| compound | symmetry | case | functional | remark | substitution energy [eV] |
|---|---|---|---|---|---|
| Ca3Au2Ga7 | C2/m | Hf on the Ca site (16-fold site), 1 of 9 replaced | SevenNet-0 (machine-learned potential) | - | 0.88 |
| fluorite-type PtSn2 | Fm-3m | Ru substituting for Pt, 1 in 8 | r²SCAN+SOC | doubtful | 0.61 |
| Sr4HgPb2 | R-3m | In on the Pb site, 1 of 8 replaced | r²SCAN+rVV10 | doubtful | 1.05 |
| D022 NbAl3 | - | Pd on the Nb site, 1 of 9 replaced | r²SCAN | - | 1.05 |